{"compound": "a-InGaZnO4 at a low density of 4.75 g/cm³", "system": "O atom (bonded to 2 In and 1 Ga; 3.22 Å from the defect) at interstitial H (charge +1; as a hydroxyl; nearest metals Ga at 2.5 Å, Ga at 2.5 Å, Zn at 2.6 Å, In at 2.9 Å and In at 3.2 Å)", "method": "LAK on r²SCAN geometries", "remark": "such values missed their lab check; a learned potential made the glass; the structure isn't a minimum in HSE06", "C_Q (e²qQ/h) of ¹⁷O [MHz]": 4.73}
{"compound": "amorphous 5:1:6 indium-gallium-zinc oxide", "system": "O atom (neighbours In at 2.02 Å (which has 5 O), In at 2.19 Å (6 O), In at 2.20 Å (7 O); 2.93 Å from the defect) at an O vacancy (charge +2; the missing O was bonded to 1 In and 3 Zn; nearest metals Zn at 1.8 Å, Zn at 2.4 Å, Zn at 2.5 Å, Zn at 2.9 Å and In at 3.2 Å)", "method": "LAK on r²SCAN geometries", "remark": "such values missed their lab check; a learned potential made the glass", "C_Q (e²qQ/h) of ¹⁷O [MHz]": 5.29, "EFG asymmetry parameter η": 0.53}
{"compound": "amorphous GaZnO_x (Ga/Zn = 5/1)", "system": "O atom (bonded to 3 Ga and 1 Zn at 1.87 to 2.14 Å), quenched sample no. 1, free of defects", "method": "r²SCAN", "remark": "such values missed their lab check; a learned potential made the glass", "C_Q (e²qQ/h) of ¹⁷O [MHz]": 1.82, "EFG asymmetry parameter η": 0.35}
{"compound": "amorphous InZnO_x (In/Zn = 1/5)", "system": "O atom (bonded to 1 In and 3 Zn at 1.94 to 2.17 Å) (the lower in coupling of 2 such), quenched sample no. 1, free of defects", "method": "r²SCAN with semicore states", "remark": "such values missed their lab check; a learned potential made the glass", "C_Q (e²qQ/h) of ¹⁷O [MHz]": -2.90}